First-principles data

Crystal  Symmetry  Functional  Result  experiment
Fr2CeAgCl6  Fm-3m  hybrid DFT (HSE06)  highest Ce on-site moment magnitude within atom-centered spheres 0.98 μB  -
orthorhombic Mn2CaO4  Cmcm, No. 63  hybrid DFT (HSE06)  highest Mn on-site moment magnitude within atom-centered spheres 3.30 μB; highest O on-site moment magnitude within atom-centered spheres 0.11 μB  Mn2CaO4 (orthorhombic, Pbcm): ordered moment = 3.6 μB (for Mn, 4.2 K)